Task: estimate the PBE result for scandium orthoaluminate (Cm) (uniaxially strained by -1.2% along [001]).
Answer: electron effective mass 0.82 electron masses

Q: What does PBE+D3(BJ) give for ordered AlTe0.25Se0.25S0.5 (P3m1) (uniaxially strained by +1% along [11-20])?
A: The electron effective mass is 0.63 electron masses.

Q: What does RPBE give for Pb2ZrTiO6 (P4/mmm) (remark: doubtful)?
A: The electron effective mass is 0.83 electron masses.

Task: estimate the r2SCAN result for rock-salt potassium bromide (Fm-3m) (under 4 GPa pressure).
Answer: electron effective mass 0.36 electron masses
When KBr (Fm-3m) at ambient pressure is measured, the electron mass is 0.7 m_e (polaron mass, cyclotron resonance).

Q: What does PBE give for ordered CsGeBr1.5I1.5 (Pmmm)?
A: The electron effective mass is 0.11 electron masses.

Task: estimate the PBEsol result for orthorhombic tridymite (silicon(IV) oxide) (C2221) (uniaxially strained by +1.5% along [010]).
Answer: electron effective mass 0.56 electron masses
When SiO2 (amorphous) is measured, the electron mass is 0.5 m_e (film, tunnelling effective mass, thermally grown thin oxide, Fowler-Nordheim tunnelling).

Q: What does AM05 give for fluorite calcium difluoride?
A: The electron effective mass is 0.55 electron masses.

Task: estimate the r2SCAN result for ordered BaZr0.5Ti0.5O3 (P4/mmm).
Answer: electron effective mass 0.68 electron masses

Task: estimate the PBEsol result for ordered ZnS0.5Se0.5 (P3m1) (+2% isotropic strain within the (11-20) plane).
Answer: electron effective mass 0.12 electron masses

Task: estimate the PBEsol result for Cu2PbZrS4 (Pm) (remark: doubtful: the gap is so narrow that the bands may be inverted).
Answer: electron effective mass 0.92 electron masses

Q: What does PBEsol give for CsTlAs2F12 (P-1) (-3.6% biaxial strain in the (001) plane)?
A: The electron effective mass is 1.08 electron masses.

Task: estimate the PBE result for Cd2Zn6S5Se3 (P3m1).
Answer: electron effective mass 0.13 electron masses